First-principles data

compound	space group	functional	shear modulus [GPa]	Young's modulus [GPa]	Poisson ratio	density [g/cm³]	hydrostatic bulk modulus [GPa]	universal anisotropy index
Cu2HfAl	P63/mmc	DFT-r2SCAN	81.9	207	0.26	9.23	146	0.01
Ba$_2$MnCrO$_6$	C2/m, #12	r2SCAN+U	28.6	77.5	0.36	5.78	86.6	9.9